Calculated properties

Q: What does PET-OMat-S+D3(BJ) (machine-learned potential) give for a $\mathrm{Pb_{In}}$ center in InGa$_{3}$Se$_{3}$S (space group P3m1) (substituted fraction x = 1/4)?
A: The ΔE$_{sub}$ is 1.29 eV.

Task: estimate the HSE06@PBE result for a sheet of 2H-WTe2 (space group P63/mmc) (3 layers).
Answer: calculated minimum direct energy gap 1.578 eV

Q: What does DFT (PBE) give for ordered Sc$_{0.5}$In$_{0.5}$N(1 1 0) surface (space group P4/mmm) (film thickness 9.1 Å) (remark: doubtful: it includes the strain energy of another functional's geometry)?
A: The surface energy per unit area is 0.85 J/m².

Task: estimate the DFT (PBE) result for ordered SnS$_{0.5}$Te$_{0.5}$ (space group R-3m).
Answer: calculated electronic band gap 0.00 eV

Task: estimate the DFT (PBE) result for CoCu$_{2}$(1 1 1) surface (space group Fm-3m) (film thickness 12.8 Å) (remark: doubtful: the cells may differ in a second way, such as a distortion that only some of them made, so their differences needn't come from the stated change).
Answer: magnetic moment 0.53 μB per atom

Task: estimate the DFT (PBE) result for a $\mathrm{Hg_{In}}$ center in Ag$_{6}$InSn (space group P4/mmm) (substituted fraction x = 1/4) (remark: doubtful: it includes the strain energy of another functional's geometry).
Answer: ΔE$_{sub}$ 0.27 eV

Q: What does revPBE give for Hf$_{2}$NbN$_{3}$(0 0 1) surface (space group Immm) (film thickness 9.5 Å) (remark: doubtful: it includes the strain energy of another functional's geometry)?
A: The surface energy per unit area is 2.54 J/m².

Task: estimate the hybrid DFT (HSE06) result for GaAl$_{2}$P$_{3}$ (space group P3m1).
Answer: calculated widest band gap in the vicinity of the Fermi level 2.258 eV and calculated HOMO-LUMO gap 2.258 eV